compound & space group & method & energy separation between the two highest valence bands [eV] \\
\hline
Cl6CsRb2Tl & R-3, #148 & r²SCAN+rVV10 & 0.00 \\
C8H9NO4S & P-1, #2 & r²SCAN+rVV10 & 0.14 \\
LiMoO4Tl & Cm, #8 & r2SCAN & 0.59 \\
CsInTe2 & C2/c, #15 & r²SCAN+rVV10 & 0.00 \\
Cs2RbBr3 & Immm & r²SCAN+rVV10 & 0.00 \\
BaGeSe2 & C2/c, #15 & r²SCAN+rVV10 & 0.12 \\
CsCuLa2S3Se & Cmcm, #63 & r²SCAN+rVV10 & 0.00 \\
C15H12N4OS & P-1, #2 & r²SCAN+rVV10 & 0.28 \\
C18H18O6Zn & C2, #5 & r²SCAN+rVV10 & 0.00 \\
K2PbHfTe4 & P2/m & r²SCAN+rVV10 & 0.23 \\
CsNaO5Si2 & Pna21, #33 & r2SCAN & 0.00 \\
Ca3H5Cl & Cmcm & r2SCAN & 1.11 \\
BaCl4Pd & Pbcn, #60 & r²SCAN+rVV10 & 0.00 \\
Li2AcPO & Cmcm & r2SCAN & 0.24 \\
Tl2SnCl6 & Fm-3m & r²SCAN+rVV10 & 0.00 \\
AuCa2LiN2 & P42/mnm, #136 & r2SCAN & 0.00 \\